{"compound": "Ta2N", "space_group": "P-31m", "method": "Eliashberg theory (on r2SCAN's linear response, with PBEsol's spin-orbit correction)", "product of λ and the phonons' mean square energy [meV²]": 273, "logarithmic mean energy of the phonons that couple in r2SCAN, with any correction for spin-orbit coupling [meV]": 16.6}